DFT (r2SCAN) run on Rh4Zr4SbAs3 (P-43m), -0.75% uniaxial strain parallel to [001] (remark: doubtful) finished: electron effective mass = 0.35 m_e
DFT (PBEsol) run on BeNaKGeBr6 (R3) (remark: doubtful) finished: electron effective mass = 0.87 m_e